Q: What does r2SCAN+rVV10 give for Be/Hf co-substituted wurtzite GaN with cation-site fractions of 16.7% Be and 16.7% Hf (stress-free, one quasi-random Ga32Be8Hf8N48 cell)?
A: The mean Born effective charge of N (perpendicular to c) is -2.69 e and the mean Born effective charge of N (along c) is -2.90 e.